compound  functional  remark  point-defect segregation energy from bulk NiSi (negative if exothermic) [eV]
F interstitial transport along the (011) twin in MnP-structured NiSi  RPBE  not checked against measurements; some host atoms leave their sites in the lowest form  -0.53